Simulation summary

With r2SCAN+rVV10, we obtain for CsCuHfTe2S (space group Cmcm) a net moment of 0.00 μB/atom.
With r2SCAN+U, we obtain for Co3NbO6 (space group R3) a net moment of 0.00 μB/atom.
With r2SCAN+rVV10, we obtain for NaSe (space group P63/mmc) a net moment of 0.00 μB/atom.
With PBE, we obtain for GaZr2AsS2 (space group P-4m2) a net moment of 0.00 μB/atom.